DFT results

Q: What does r²SCAN+rVV10 fit to orders, mean field give for orthorhombic CrCs2I4 [Cmce]?
A: The MFA Curie temperature from a fit to different magnetic orderings is 674 K.

Task: estimate the r²SCAN+U fit to orders result for rhombohedral Cl4MnRb [R-3] (transition: Curie).
Answer: MFA Curie temperature from a fit to different magnetic orderings 397 K, Weiss temperature θ from a fit to spin-configuration energies 397 K, spin-wave bandwidth from exchange constants fitted to magnetic orderings 99 meV and magnon stiffness by total-energy mapping analysis 224 meV Å²

Task: estimate the r²SCAN+U fit to orders, mean field result for NiMnAc2O6 [R-3] (transition: Curie).
Answer: MFA Curie temperature from a fit to different magnetic orderings 496 K

Task: estimate the r²SCAN+rVV10 fit to orders, mean field result for monoclinic Ca2CrO6Os [P2_1/c] (transition: Curie).
Answer: MFA Curie temperature from a fit to different magnetic orderings 638 K

Task: estimate the r²SCAN+U fit to orders, mean field result for tetragonal BrCrI4Rb2 [I4mm] (transition: Curie).
Answer: MFA Curie temperature from a fit to different magnetic orderings 6 K

Task: estimate the r²SCAN fit to orders, mean field result for triclinic LaMnNiO6Y [P-1] (transition: Curie).
Answer: MFA Curie temperature from a fit to different magnetic orderings 241 K

Q: What does r²SCAN+U fit to orders, mean field give for monoclinic CrO6Ti2 [C2/m] (transition: Curie)?
A: The MFA Curie temperature from a fit to different magnetic orderings is 177 K.

Task: estimate the r²SCAN+U fit to orders, mean field result for NiMnF6 [R-3] (transition: Curie).
Answer: MFA Curie temperature from a fit to different magnetic orderings 63 K

Task: estimate the r²SCAN+U fit to orders, mean field result for rhombohedral cobalt orthovanadate [R-3m] (transition: Curie).
Answer: MFA Curie temperature from a fit to different magnetic orderings 27 K

Q: What does r²SCAN+U fit to orders give for Fe2O3 [C2/c] (transition: Curie)?
A: The MFA Curie temperature from a fit to different magnetic orderings is 1136 K, the Weiss temperature θ from a fit to spin-configuration energies is -1171 K, the spin-wave bandwidth from exchange constants fitted to magnetic orderings is 167 meV and the magnon stiffness by total-energy mapping analysis is 870 meV Å².
As measured, Fe2O3 (α, R-3c) has a Curie-Weiss temperature of -2940 K (from susceptibility well above the Néel temperature).

Task: estimate the r²SCAN+U fit to orders, mean field result for rhombohedral Cl3LiV [R3c] (transition: Curie).
Answer: MFA Curie temperature from a fit to different magnetic orderings 24 K

Task: estimate the r²SCAN+U fit to orders, mean field result for monoclinic manganese(III) oxyhydroxide [P2_1] (transition: Curie).
Answer: MFA Curie temperature from a fit to different magnetic orderings 162 K

Task: estimate the r²SCAN fit to orders, mean field result for LuO3V perovskite.
Answer: MFA Curie temperature from a fit to different magnetic orderings 133 K

Task: estimate the r²SCAN+rVV10 fit to orders, mean field result for rhombohedral chromium silicon telluride [R-3].
Answer: MFA Curie temperature from a fit to different magnetic orderings 160 K

Task: estimate the r²SCAN+U+rVV10 fit to orders, mean field result for monoclinic Cl10Mn7S2 [P2/m] (transition: Curie).
Answer: MFA Curie temperature from a fit to different magnetic orderings 143 K

Q: What does r²SCAN+U fit to orders, mean field give for monoclinic Br6FeK2V [P2_1/c] (transition: Curie)?
A: The MFA Curie temperature from a fit to different magnetic orderings is 30 K.